According to r²SCAN, LaAuSn2 in P2_1/m has a plasma frequency of 2.44 eV, a rms Fermi velocity of 5.62 ×10⁵ m/s, a resistivity times mean free path of 53.7 ×10⁻¹⁶ Ω m², a lowest plasma frequency of 1.32 eV, a highest plasma frequency of 3.40 eV and a resistivity times mean free path along best axis of 31.0 ×10⁻¹⁶ Ω m².
According to r²SCAN, ZrTaN in P4/nmm has a plasma frequency of 5.34 eV, a rms Fermi velocity of 6.13 ×10⁵ m/s, a resistivity times mean free path of 11.7 ×10⁻¹⁶ Ω m², a lowest plasma frequency of 4.57 eV, a highest plasma frequency of 5.69 eV and a resistivity times mean free path along best axis of 10.5 ×10⁻¹⁶ Ω m².